According to r²SCAN+rVV10, the band of the Al-N stretch of NH2 bonded to Al and Hf (mixed with the antisymmetric Al-N stretch of NH bonded to three Al; one mode per cell) at the reacting site after the step N-H* + HfCl4 → N-HfCl3* + HCl on (10-10) surface of AlN with one NH<sub>2</sub> group bonded to each outermost aluminum and one hydrogen atom to each outermost nitrogen (0.9 nm² per periodic cell) (remark: noisy force constants; the product may have lower forms) has a harmonic vibrational frequency of 628 cm^-1.
At the rev-vdW-DF2 level, the band of the scissor of SiH2 bonded to two Ge (one mode per cell) at the reacting site before the step SiH2* → SiH* + H* (bridging neighbouring atoms of two dimers in one row (Ge and Ge)) on otherwise adsorbate-free Si(001)(2×1) (2.4 nm² per periodic cell) shows a harmonic vibrational frequency of 874 cm^-1.
According to rev-vdW-DF2, the band of the Al-C stretch of CH3 bonded to Al and Ru (mixed with the Al-O stretch of O bonded to Al and three Ru; the higher in wavenumber of 2 such; one mode per cell) at the reacting site after the step AlMe3 → AlMe2* + Me* on Ru(0001), with a quarter layer of O in hcp hollows (2×2) (1.0 nm² cell) (remark: such values missed their lab check in r2SCAN+rVV10; the product may have lower forms) has a harmonic vibrational frequency of 562 cm^-1.
According to DFT-PBEsol, the band of the bend of CH bonded to two C and Ru (mixed with the C-C stretch of CH bonded to two C and Ru; the 4th highest in wavenumber of 6 such; 6 modes per cell) at the reacting site after the step Ru(EtCp)2 → C14H17Ru* + H* (Ru(EtCp)2 dissociates at a C-H bond of an ethyl's CH3) on iridium(111) carrying a quarter monolayer of oxygen in fcc hollows, (2×2) (1.0 nm² per periodic cell) (remark: such values missed their lab check in r2SCAN+rVV10; the product may have lower forms) has an intensity-weighted centroid of the harmonic frequencies of 1013 cm^-1.
At the r²SCAN+rVV10 level, a gain peak (mostly the antisymmetric deformation of CH3 bonded to C; the lower in wavenumber of 2 such) in the infrared difference spectrum (after less before, reacting groups only, field normal to the surface, 20 cm-1 line width) of the step O-H* + Hf(MeCp)2Me(OMe) → O-Hf(MeCp)2Me* + MeOH on α-cristobalite SiO<sub>2</sub>(101) surface with 4.9 single silanol groups per nm² (1.6 nm² per periodic cell) (remark: such values missed their lab check in r2SCAN+rVV10; the product may have lower forms) shows a harmonic vibrational frequency of 1470 cm^-1.
At the r²SCAN+rVV10 level, the band of the W-F stretch of F bonded to W (mixed with the bend of OH bonded to two Zn; the lower in wavenumber of 2 such; one mode per cell) at the reacting site before the step O-H* + O-WF5* → (O)2WF4* + HF (earlier: WF6 binds at O-H and loses F as HF) on amorphous InGaZnO4 with 6.9 OH per nm² (1.2 nm² cell) (remark: such values missed their lab check in r2SCAN+rVV10; one small patch, and a learned potential made the glass) shows a harmonic vibrational frequency of 609 cm^-1.
According to RPBE, the H<sub>i</sub>–Cl<sub>Se</sub> complex in 2H-tungsten(IV) selenide in P6<sub>3</sub>/mmc (2H polytype, at the measured lattice, charge -1, Cs symmetry, local vibrational mode: the highest of 3) has a harmonic frequency of 1404 cm^-1.
At the r²SCAN+rVV10 level, the band of the Hf-O stretch of OH bonded to two Hf (one mode per cell) at the reacting site after the step O-H* + MoOCl4 → O-MoOCl3* + HCl on OH-covered monoclinic HfO<sub>2</sub>(-111) (2.3 terminal OH nm⁻², 2.3 bridging OH nm⁻²) (1.3 nm² per periodic cell) (remark: such values missed their lab check in r2SCAN+rVV10; other bonds also changed, which the equation doesn't show; the product may have lower forms; less sure, as it couples to atoms that were held) shows a harmonic vibrational frequency of 534 cm^-1.
According to r²SCAN+rVV10, a gain peak (mostly the less bonded S-H stretch of hydrogen-bonded SH2 bonded to Zn; the higher in wavenumber of 2 such) in the infrared difference spectrum (after less before, reacting groups only, field normal to the surface, 20 cm-1 line width) of the step S-H* + SiMe3(NMe2) → S-SiMe3* + HNMe2 on zinc-blende ZnS(110), with one H2S for each top Zn, a third of them split into SH and H (1.2 nm² cell) (remark: the product may have lower forms) has a harmonic vibrational frequency of 2500 cm^-1.
At the r²SCAN+rVV10 level, the band of the symmetric N-H stretch of NH2 bonded to Hf (the higher in wavenumber of 2 such; one mode per cell) at the reacting site after the step N-H* + N-Hf(NH2)3* → (N)2Hf(NH2)2* + NH3 (earlier: HfCl4 binds at N-H and loses Cl as HCl, then NH3 replaces the grafted group's Cl with NH2, releasing HCl (three times)) on β-Si<sub>3</sub>N<sub>4</sub>(0001) with NH<sub>2</sub> and NH coverages of 6.0 and 6.0 nm⁻² (1.5 nm² per periodic cell) (remark: such values missed their lab check in r2SCAN+rVV10; the product may have lower forms) shows a harmonic vibrational frequency of 3499 cm^-1, a ν<sub>anh</sub> (Morse estimate) of 3340 cm^-1 and a harmonic wavenumber after deuteration (H → D) of 2531 cm^-1.
According to HSE06 at r²SCAN's lattice, N on O's site in cubic Y2O3 in Ia-3 (charge +2, C1 symmetry, local vibrational mode: the only one, mainly a stretch of O-N) (remark: its lab check passed, but had no case like this) has a harmonic frequency of 1095 cm^-1.
At the RPBE at r²SCAN's lattice level, the N<sub>O</sub>–Mg<sub>Hf</sub> complex in ordered Hf<sub>0.5</sub>Zr<sub>0.5</sub>O<sub>2</sub> in Pc (polar orthorhombic phase, Hf and Zr in alternate (001) planes, charge +2, at a 3-fold site of O, C1 symmetry, local vibrational mode: the highest of 2) (remark: its lab check passed, but had no case like this) shows a harmonic frequency of 1093 cm^-1.
At the r²SCAN+rVV10 level, a gain peak (mostly the O-H stretch of OH bonded to three Mo) in the infrared difference spectrum (after less before, reacting groups only, field normal to the surface, 20 cm-1 line width) of the step H2O → OH* + H* (H2O dissociates at a bond to H) on uncovered (110) face of molybdenum (1.1 nm² per periodic cell) (remark: such values missed their lab check in r2SCAN+rVV10; the product may have lower forms) shows a harmonic vibrational frequency of 3746 cm^-1.
According to DFT-PBEsol, the band of the bend of CH bonded to two C (mixed with the C-C stretch of CH bonded to two C; the 4th highest in wavenumber of 6 such; one mode per cell) at the reacting site after the step RuCp2 → Ru(C5H5)* + C5H5* on uncovered (111) face of aluminum (1.1 nm² per periodic cell) (remark: such values missed their lab check in r2SCAN+rVV10; the product may have lower forms) has a harmonic vibrational frequency of 977 cm^-1.
According to DFT-PBEsol, the band of the antisymmetric Ti-O stretch of OH bonded to three Ti (2 modes per cell) at the reacting site before the step O-H* + SiMe3(NMe2) → O-SiMe3* + HNMe2 on TiN(111) surface with a complete O layer in place of the next N layer and H on a third of the O atoms (0.9 nm² per periodic cell) (remark: such values missed their lab check in r2SCAN+rVV10; an idealized termination; less sure, as it couples to atoms that were held) has an intensity-weighted centroid of the harmonic frequencies of 326 cm^-1.
According to r²SCAN+rVV10, the band of the symmetric Rh-Al stretch of Al bonded to two C and three Rh (mixed with the motion of the slab's own bonds; one mode per cell) at the reacting site before the step Cl* + AlMe2* → AlMe2Cl (earlier: AlMe2Cl monomer dissociates at its bond to Cl) on bare Rh(111) (1.0 nm² cell) (remark: such values missed their lab check in r2SCAN+rVV10) has a harmonic vibrational frequency of 304 cm^-1 and a harmonic wavenumber after deuteration (H → D) of 290 cm^-1.
According to PBEsol at r²SCAN's lattice, the Si<sub>Al</sub>–Si<sub>Al</sub> complex in θ-aluminium oxide (charge -2, Cs symmetry, local vibrational mode: the only one, mainly a stretch of O-Si) (remark: its lab check passed, but had no case like this; may lie within the host's longitudinal optical band) has a harmonic frequency of 976 cm^-1.
At the DFT (r2SCAN) level, the Vac<sub>Zn</sub>–N<sub>Se</sub> complex in zinc(II) selenide (ZnSe) (charge -2, C3v symmetry, local vibrational mode: the highest of 2, 2-fold degenerate) shows a harmonic frequency of 560 cm^-1, a harmonic wavenumber for a supercell of 64 lattice sites with single-k-point sampling of 562 cm^-1 and a localised-mode wavenumber in the harmonic approximation for ¹⁵N rather than ¹⁴N on the defect's N site of 542 cm^-1.
At the hybrid DFT (HSE06) level, the F<sub>i</sub>–N<sub>Ge</sub> complex in germanium (Ge) (at the measured lattice, charge 0, C1 but nearly Cs symmetry, local vibrational mode: the 3rd highest of 4) (remark: the structure may be metastable in r2SCAN) shows a harmonic wavenumber for a supercell of 64 lattice sites with single-k-point sampling of 574 cm^-1.
According to DFT (r2SCAN), the Li<sub>Ga</sub> defect in gallium(III) nitride (GaN) (charge -2, C3v symmetry, local vibrational mode: the 2nd highest of 7, mostly of atoms other than the defect's Li) (remark: may lie within the host's longitudinal optical band) has a harmonic frequency of 750 cm^-1.
At the RPBE at r²SCAN's lattice level, N on O's site next to a vacancy of O in Cu2O in Pn-3m (charge 0, Cs but nearly C2v symmetry, local vibrational mode: the 2nd highest of 3) (remark: its lab check passed, but had no case like this) shows a harmonic frequency of 700 cm^-1.